Computed values

According to r²SCAN, Eu2O2(CN2) (space group P-3m1) has a number of electrons in occupied 5d states per Eu atom of 1.2, a centre of gravity of the occupied Eu 5d states with respect to the Fermi energy of -3.25 eV, a number of electrons in occupied 4f states per Eu atom of 6.2, a centre of gravity of the occupied Eu 4f states with respect to the Fermi energy of -1.41 eV, a number of electrons in occupied 2p states per C atom of 1.9 and a centre of gravity of the occupied C 2p states with respect to the Fermi energy of -5.03 eV. According to r²SCAN, Fe$_{4}$GaAl$_{3}$ (space group Pmmm) has a density of states at the Fermi level of 0.22 per eV per atom. At the r²SCAN level, La$_{2}$Ge$_{2}$Si (space group C2/m) shows a volume-specific absorption cross-section σ$_{abs}$/V of a small sphere in H₂O (400–700 nm) of 15 μm²/μm³ and a volume-specific absorption cross-section σ$_{abs}$/V of a small sphere in H₂O (700–1350 nm) of 5.3 μm²/μm³. At the r²SCAN level, La$_{2}$Pt$_{4}$CuSi$_{3}$ (space group P$\bar{4}$m2) shows an average interband ε₂ between 800 and 2500 nm of 31. At the r²SCAN level, CeHf$_{7}$O$_{16}$ (space group P1) shows an elastic tensor component C$_{45}$ of -19.6 GPa, an elastic tensor component C$_{46}$ of 2.3 GPa and an elastic tensor component C$_{56}$ of -3.4 GPa. According to r²SCAN, Sr$_{5}$Mg$_{4}$Ga (space group P4/mmm) has a reflectance dip wavelength of 660 nm and a reflectivity at the dip of 53 %. According to r²SCAN+rVV10, C$_{9}$H$_{10}$ClN$_{3}$O$_{5}$Ru (space group P$\bar{1}$) has a m$_{e}$* at 14° from b of 7.2 m0 and a m$_{e}$* (10° from [100]) of 24 m0. Measurements on Cu2FeSiS4 (Pmn21) find a density of 3.85 g/cm³ (orthorhombic, calculated from X-ray cell). According to r²SCAN, Cu2FeSiS4 (space group Pmn21) has a shear modulus G of 34.1 GPa, a modulus of elasticity of 90.2 GPa, a Poisson coefficient of 0.32, a ρ of 3.94 g/cm³, a bulk modulus of 84.9 GPa and an A$_{U}$ of 0.26.